NbMo<sub>3</sub>Se<sub>8</sub> (Pmm2, #25)
functional: GFN1-xTB (tight binding)
remark: doubtful: it relaxed to a cell whose proportions differ from the given one's by over 8%
average DOS within approximately ±0.4 eV of the Fermi level: 0.380 states/eV per atom